Simulation summary

Q: What does PET-MAD-S 1.6 (machine-learned potential) give for Ti3MoSi4 (space group Pm) (+3% uniaxial strain along [010])?
A: The strain energy E_s is 6.377 meV atom⁻¹ and the uniaxial stress σ (positive in tension) is 4.695 GPa.

Q: What does r2SCAN give for GaBO2S (space group Ima2)?
A: The calculated bandgap energy is 2.11 eV.

Q: What does PBEsol give for Fe3Co4Ni5 (space group Pmm2) (+3.6% shear strain between [001] and [010])?
A: The total magnetic moment per atom is 1.45 μ_B/atom.

Task: estimate the optB88-vdW result for IrCo (space group R-3m) (+2.4% uniaxial strain along [0001], other dimensions held).
Answer: calculated bandgap energy 0.00 eV